{"compound": "NiSi2", "space_group": "Fm-3m, No. 225", "method": "HSE06 hybrid DFT", "remark": "not checked against measurements", "product ρλ of resistivity and mean free path (constant mean free path) [×10⁻¹⁶ Ω m²]": 13.9}
{"compound": "LaRe2Si2", "space_group": "Imma, No. 74", "system": "r2SCAN-relaxed structure, a < b < c", "method": "DFT (PBEsol)", "product ρλ of resistivity and mean free path (constant mean free path, along a) [×10⁻¹⁶ Ω m²]": 21.9, "product ρλ of resistivity and mean free path (constant mean free path, along b) [×10⁻¹⁶ Ω m²]": 26.9, "product ρλ of resistivity and mean free path (constant mean free path, along c) [×10⁻¹⁶ Ω m²]": 99.2, "product ρλ of resistivity and mean free path (constant mean free path, from the conductivity's mean over directions) [×10⁻¹⁶ Ω m²]": 32.3}
{"compound": "PdAl2", "space_group": "Fm-3m, No. 225", "system": "r2SCAN-optimized geometry", "method": "r2SCAN meta-GGA", "product ρλ of resistivity and mean free path (constant mean free path) [×10⁻¹⁶ Ω m²]": 7.87}
{"compound": "MoNiP8", "space_group": "P-31c, No. 163", "system": "r2SCAN-optimized geometry", "method": "LAK", "product ρλ of resistivity and mean free path (constant mean free path, along a) [×10⁻¹⁶ Ω m²]": 182, "product ρλ of resistivity and mean free path (constant mean free path, along c) [×10⁻¹⁶ Ω m²]": 82.7, "product ρλ of resistivity and mean free path (constant mean free path, from the conductivity's mean over directions) [×10⁻¹⁶ Ω m²]": 130}
{"compound": "SrNi2Ge", "space_group": "P6_3/mmc, No. 194", "method": "r2SCAN with spin–orbit coupling", "remark": "not checked against measurements", "product ρλ of resistivity and mean free path (constant mean free path, along a) [×10⁻¹⁶ Ω m²]": 7.59, "product ρλ of resistivity and mean free path (constant mean free path, along c) [×10⁻¹⁶ Ω m²]": 93.4, "product ρλ of resistivity and mean free path (constant mean free path, averaged over directions) [×10⁻¹⁶ Ω m²]": 10.9}
{"compound": "CaRu2As2", "space_group": "I4/mmm", "system": "r2SCAN structure", "method": "r2SCAN meta-GGA", "product ρλ of resistivity and mean free path (constant mean free path, along a) [×10⁻¹⁶ Ω m²]": 25.4, "product ρλ of resistivity and mean free path (constant mean free path, along c) [×10⁻¹⁶ Ω m²]": 15.4, "product ρλ of resistivity and mean free path (constant mean free path, from the conductivity's mean over directions) [×10⁻¹⁶ Ω m²]": 20.9}
{"compound": "HfVSi", "space_group": "P4/nmm", "system": "r2SCAN structure", "method": "r2SCAN with spin–orbit coupling", "product ρλ of resistivity and mean free path (constant mean free path, along a) [×10⁻¹⁶ Ω m²]": 13.7, "product ρλ of resistivity and mean free path (constant mean free path, along c) [×10⁻¹⁶ Ω m²]": 30.4, "product ρλ of resistivity and mean free path (constant mean free path, from the conductivity's mean over directions) [×10⁻¹⁶ Ω m²]": 16.7}
{"compound": "WNi4", "space_group": "I4/m, No. 87", "system": "r2SCAN-optimized geometry", "method": "r2SCAN meta-GGA", "product ρλ of resistivity and mean free path (constant mean free path, along a) [×10⁻¹⁶ Ω m²]": 14.9, "product ρλ of resistivity and mean free path (constant mean free path, along c) [×10⁻¹⁶ Ω m²]": 8.84, "product ρλ of resistivity and mean free path (constant mean free path, from the conductivity's mean over directions) [×10⁻¹⁶ Ω m²]": 12.1}
{"compound": "BaZn2", "space_group": "C2/c, No. 15", "system": "DFT structure at the r2SCAN level, a axis longest and c shortest", "method": "LAK", "remark": "in the main functional it relaxed into a higher symmetry", "product ρλ of resistivity and mean free path (constant mean free path, from the conductivity's mean over directions) [×10⁻¹⁶ Ω m²]": 21.7}
{"compound": "NbNiTe5", "space_group": "Cmcm", "system": "r2SCAN structure, axes a < b < c", "method": "r2SCAN meta-GGA", "remark": "without dispersion, so weakly bound layers or chains may lie too far apart", "product ρλ of resistivity and mean free path (constant mean free path, along a) [×10⁻¹⁶ Ω m²]": 21.2, "product ρλ of resistivity and mean free path (constant mean free path, along b) [×10⁻¹⁶ Ω m²]": 218, "product ρλ of resistivity and mean free path (constant mean free path, along c) [×10⁻¹⁶ Ω m²]": 34.2, "product ρλ of resistivity and mean free path (constant mean free path, from the conductivity's mean over directions) [×10⁻¹⁶ Ω m²]": 37.1}
{"compound": "LiSr2Ge3", "space_group": "Pnnm, No. 58", "system": "r²SCAN geometry, c < a < b setting", "method": "r2SCAN meta-GGA", "product ρλ of resistivity and mean free path (constant mean free path, along a) [×10⁻¹⁶ Ω m²]": 81.0, "product ρλ of resistivity and mean free path (constant mean free path, along b) [×10⁻¹⁶ Ω m²]": 1240, "product ρλ of resistivity and mean free path (constant mean free path, along c) [×10⁻¹⁶ Ω m²]": 20.6, "product ρλ of resistivity and mean free path (constant mean free path, from the conductivity's mean over directions) [×10⁻¹⁶ Ω m²]": 48.6}
{"compound": "α-ThSi2-type LaSi2", "system": "r2SCAN-optimized geometry", "method": "r2SCAN meta-GGA", "product ρλ of resistivity and mean free path (constant mean free path, along a) [×10⁻¹⁶ Ω m²]": 13.9, "product ρλ of resistivity and mean free path (constant mean free path, along c) [×10⁻¹⁶ Ω m²]": 15.3, "product ρλ of resistivity and mean free path (constant mean free path, from the conductivity's mean over directions) [×10⁻¹⁶ Ω m²]": 14.3}
{"compound": "Zr3O", "space_group": "R-3c, No. 167", "system": "r2SCAN-optimized geometry", "method": "DFT (PBEsol)", "product ρλ of resistivity and mean free path (constant mean free path, along a) [×10⁻¹⁶ Ω m²]": 47.1, "product ρλ of resistivity and mean free path (constant mean free path, along c) [×10⁻¹⁶ Ω m²]": 20.1, "product ρλ of resistivity and mean free path (constant mean free path, from the conductivity's mean over directions) [×10⁻¹⁶ Ω m²]": 32.5}
{"compound": "Rb3Cu8S6", "space_group": "C2/m, No. 12", "system": "structure optimized with r2SCAN, axes chosen so that a > c > b", "method": "LAK", "product ρλ of resistivity and mean free path (constant mean free path, from the conductivity's mean over directions) [×10⁻¹⁶ Ω m²]": 51.6}
{"compound": "IrIn3", "space_group": "Pnma, No. 62", "system": "r²SCAN geometry, c < a < b setting", "method": "HSE06 hybrid DFT", "product ρλ of resistivity and mean free path (constant mean free path, along a) [×10⁻¹⁶ Ω m²]": 22.6, "product ρλ of resistivity and mean free path (constant mean free path, along b) [×10⁻¹⁶ Ω m²]": 21.2, "product ρλ of resistivity and mean free path (constant mean free path, along c) [×10⁻¹⁶ Ω m²]": 23.0, "product ρλ of resistivity and mean free path (constant mean free path, from the conductivity's mean over directions) [×10⁻¹⁶ Ω m²]": 22.2}
{"compound": "AlB2-type VB2", "method": "TASK", "remark": "not checked against measurements", "product ρλ of resistivity and mean free path (constant mean free path, along a) [×10⁻¹⁶ Ω m²]": 8.17, "product ρλ of resistivity and mean free path (constant mean free path, along c) [×10⁻¹⁶ Ω m²]": 6.18, "product ρλ of resistivity and mean free path (constant mean free path, averaged over directions) [×10⁻¹⁶ Ω m²]": 7.38}
{"compound": "rock-salt YBi", "system": "r2SCAN-optimized geometry", "method": "r2SCAN meta-GGA", "remark": "without dispersion, so weakly bound layers or chains may lie too far apart", "product ρλ of resistivity and mean free path (constant mean free path) [×10⁻¹⁶ Ω m²]": 80.2}
{"compound": "MnP-type PdSi", "method": "DFT (PBEsol)", "remark": "not checked against measurements", "product ρλ of resistivity and mean free path (constant mean free path, along a) [×10⁻¹⁶ Ω m²]": 11.1, "product ρλ of resistivity and mean free path (constant mean free path, along b) [×10⁻¹⁶ Ω m²]": 15.0, "product ρλ of resistivity and mean free path (constant mean free path, along c) [×10⁻¹⁶ Ω m²]": 16.3, "product ρλ of resistivity and mean free path (constant mean free path, averaged over directions) [×10⁻¹⁶ Ω m²]": 13.8}
{"compound": "arsenopyrite-type CoSb2", "system": "r²SCAN geometry, b < a < c setting", "method": "r2SCAN meta-GGA", "product ρλ of resistivity and mean free path (constant mean free path, from the conductivity's mean over directions) [×10⁻¹⁶ Ω m²]": 139}
{"compound": "TlSr2CaCu2O7", "space_group": "P4/mmm", "system": "r2SCAN structure", "method": "LAK", "product ρλ of resistivity and mean free path (constant mean free path, along a) [×10⁻¹⁶ Ω m²]": 25.8, "product ρλ of resistivity and mean free path (constant mean free path, along c) [×10⁻¹⁶ Ω m²]": 725, "product ρλ of resistivity and mean free path (constant mean free path, from the conductivity's mean over directions) [×10⁻¹⁶ Ω m²]": 38.1}
{"compound": "LaAu2Si2", "space_group": "I4/mmm, No. 139", "system": "r2SCAN-optimized geometry", "method": "HSE06 hybrid DFT", "product ρλ of resistivity and mean free path (constant mean free path, along a) [×10⁻¹⁶ Ω m²]": 18.1, "product ρλ of resistivity and mean free path (constant mean free path, along c) [×10⁻¹⁶ Ω m²]": 16.2, "product ρλ of resistivity and mean free path (constant mean free path, from the conductivity's mean over directions) [×10⁻¹⁶ Ω m²]": 17.4}
{"compound": "LuIr3B2", "space_group": "P6/mmm, No. 191", "method": "LAK", "remark": "not checked against measurements; the lattice has imaginary phonons at 295 K in one or more functionals", "product ρλ of resistivity and mean free path (constant mean free path, along a) [×10⁻¹⁶ Ω m²]": 24.7, "product ρλ of resistivity and mean free path (constant mean free path, along c) [×10⁻¹⁶ Ω m²]": 9.94, "product ρλ of resistivity and mean free path (constant mean free path, averaged over directions) [×10⁻¹⁶ Ω m²]": 16.5}
{"compound": "Cr3Si-type Mo3Os", "system": "r2SCAN-optimized geometry", "method": "r2SCAN meta-GGA", "product ρλ of resistivity and mean free path (constant mean free path) [×10⁻¹⁶ Ω m²]": 8.15}
{"compound": "LiGe", "space_group": "I4_1/amd, No. 141", "system": "r2SCAN-optimized geometry", "method": "DFT (PBEsol)", "product ρλ of resistivity and mean free path (constant mean free path, along a) [×10⁻¹⁶ Ω m²]": 17.1, "product ρλ of resistivity and mean free path (constant mean free path, along c) [×10⁻¹⁶ Ω m²]": 20.3, "product ρλ of resistivity and mean free path (constant mean free path, from the conductivity's mean over directions) [×10⁻¹⁶ Ω m²]": 18.0}